non-crystalline HfO<sub>2</sub> carrying 6.7 OH per nm² of surface, surface O atom (bonded to H and 3 Hf; 1.6 Å below the adsorbate-free surface's top heavy atom) beside the adsorbed product of the step O-H* + Ta(NMe2)5 → O-Ta(NMe2)4* + HNMe2, coverage 0.84 per nm² by r2SCAN on r2SCAN+rVV10 geometries (remark: one small patch, and a learned potential made the glass; the product may have lower forms) => ground-state Bader charge of O -1.35 e, Bader charge of O with the core hole (hole charge included) -0.84 e